argutite (germanium dioxide), defect pair of Si replacing Ge and the Ge vacancy, charge -2, spin 1, about C1 symmetry, nucleus: Ge with 6 O at 1.85 to 1.91 Å, 1.91 Å from the atom with the most spin
functional: DFT-HSE06
germanium-73 quadrupole coupling constant (QCC): 14.0 MHz
asymmetry parameter η: 0.25
net spin within the atom's Voronoi cell: -0.008 electrons
integrated s spin density inside the atomic PAW sphere: -0.004 electrons
PAW-sphere p spin population of the atom: -0.008 electrons
Nd↑ − Nd↓ in the atom's PAW sphere: -0.001 electrons

monoclinic (P21/c) Hf0.5Zr0.5O2 with La on 6.25% of the cation sites and Cl on 3.12% of the anion sites, stress-free, one quasi-random Hf15Zr15La2O62Cl2 cell
functional: DFT (LDA)
one third of the trace of the static dielectric tensor at fixed strain: 19.4
smallest principal static relative permittivity, strain-clamped: 16.4
intermediate principal low-frequency dielectric constant at constant strain, ionic plus electronic: 20.2
largest principal static εr at constant strain: 21.6